Within DFT (PBE), KBiAlTaO6 (P4mm) (remark: doubtful) is found to have a directional harmonic mean hole mass ⟨1/mh*⟩⁻¹ of 1.488 m_0. Within WC, a sheet of WTe2 (+4% uniaxial strain in its plane, at right angles to a shortest lattice vector, other dimensions held) is found to have a work function Φ of 4.46 eV.